1. sublimation 1/2 Al2(OSiMe3)2H4(s) → AlC3H11OSi(g), molecular crystal, SG C2/c, 2 f.u./primitive cell: rev-vdW-DF2 (remark: this method missed its lab check on differences between like compounds; this functional's sublimation energies depend on the pseudopotentials) sublimation energy excluding zero-point and thermal contributions 174.5 kJ/mol, estimated sublimation enthalpy ΔH_sub at 298 K (static ΔE_sub − 2RT) 169.6 kJ/mol